Calculated properties

We ran PET-OMat-S (machine-learned potential) on hexagonal LaRh3Al2 in No. 191 and found that its elastic modulus C44 is 63.13 GPa, its ν_VRH is 0.280, its longitudinal sound velocity v_l (polycrystalline) is 5.321 km s⁻¹, its polycrystalline shear wave velocity is 2.940 km s⁻¹ and its Debye temperature from elastic constants is 373.9 K.
When trigonal CaCd7O8 in No. 156 is calculated with SevenNet-l3i5 (machine-learned potential), the elastic modulus C44 is 20.22 GPa, the ν_VRH is 0.404, the longitudinal sound velocity v_l (polycrystalline) is 4.555 km s⁻¹, the polycrystalline shear wave velocity is 1.829 km s⁻¹ and the Debye temperature from elastic constants is 239.0 K.
We ran PET-OMat-S (machine-learned potential) on Ru2IrNi2Al5 in P4mm and found that its elastic modulus C44 is 112.1 GPa, its ν_VRH is 0.271, its longitudinal sound velocity v_l (polycrystalline) is 6.204 km s⁻¹, its polycrystalline shear wave velocity is 3.478 km s⁻¹ and its Debye temperature from elastic constants is 490.0 K.
We ran PET-OMat-S (machine-learned potential) on Ti2W2N3 in I4/mmm and found that its elastic modulus C44 is 127.1 GPa, its ν_VRH is 0.263, its longitudinal sound velocity v_l (polycrystalline) is 6.915 km s⁻¹, its polycrystalline shear wave velocity is 3.920 km s⁻¹ and its Debye temperature from elastic constants is 587.5 K.
When hexagonal Zr3Ti3Al2Si in No. 189 is calculated with PET-OMAD-S (machine-learned potential), the elastic modulus C44 is 71.91 GPa, the ν_VRH is 0.315, the longitudinal sound velocity v_l (polycrystalline) is 5.654 km s⁻¹, the polycrystalline shear wave velocity is 2.938 km s⁻¹ and the Debye temperature from elastic constants is 371.9 K.
When rhombohedral Ba4N2FBr in No. 166 is calculated with PET-MAD-S 1.6 (machine-learned potential), the elastic modulus C44 is 24.42 GPa, the ν_VRH is 0.273, the longitudinal sound velocity v_l (polycrystalline) is 3.735 km s⁻¹, the polycrystalline shear wave velocity is 2.088 km s⁻¹ and the Debye temperature from elastic constants is 233.1 K.
When rhombohedral Sr2Pd3Ge in No. 166 is calculated with SevenNet-l3i5 (machine-learned potential), the elastic modulus C44 is 14.29 GPa, the ν_VRH is 0.369, the longitudinal sound velocity v_l (polycrystalline) is 3.777 km s⁻¹, the polycrystalline shear wave velocity is 1.718 km s⁻¹ and the Debye temperature from elastic constants is 209.4 K.
When MgYPt2 in Fm-3m is calculated with r²SCAN, the elastic modulus C44 is 27.41 GPa, the ν_VRH is 0.414, the longitudinal sound velocity v_l (polycrystalline) is 3.639 km s⁻¹, the polycrystalline shear wave velocity is 1.396 km s⁻¹ and the Debye temperature from elastic constants is 177.6 K.
We ran GGA-PBEsol on trigonal In3Ga3As4Sb2 in No. 156 and found that its elastic modulus C44 is 24.82 GPa, its ν_VRH is 0.280, its theoretical Vickers hardness (H_v, empirical model) is 4.262 GPa, its longitudinal sound velocity v_l (polycrystalline) is 4.082 km s⁻¹, its polycrystalline shear wave velocity is 2.258 km s⁻¹ and its Debye temperature from elastic constants is 248.4 K.
When trigonal Cd3Zn3S2Te4 in No. 156 is calculated with GGA-PBEsol, the elastic modulus C44 is 14.64 GPa, the ν_VRH is 0.344, the longitudinal sound velocity v_l (polycrystalline) is 3.623 km s⁻¹, the polycrystalline shear wave velocity is 1.766 km s⁻¹ and the Debye temperature from elastic constants is 194.9 K.
We ran PET-OMat-S (machine-learned potential) on tetragonal La2Ni in No. 140 and found that its elastic modulus C44 is 6.80 GPa, its ν_VRH is 0.384, its longitudinal sound velocity v_l (polycrystalline) is 2.851 km s⁻¹, its polycrystalline shear wave velocity is 1.239 km s⁻¹ and its Debye temperature from elastic constants is 139.5 K.
We ran PET-OMat-S (machine-learned potential) on Na2LiPSe4 in I-4 (remark: doubtful: the cell is unstable against strain in DFT) and found that its elastic modulus C44 is 12.16 GPa, its ν_VRH is 0.343, its longitudinal sound velocity v_l (polycrystalline) is 3.185 km s⁻¹, its polycrystalline shear wave velocity is 1.559 km s⁻¹ and its Debye temperature from elastic constants is 177.3 K.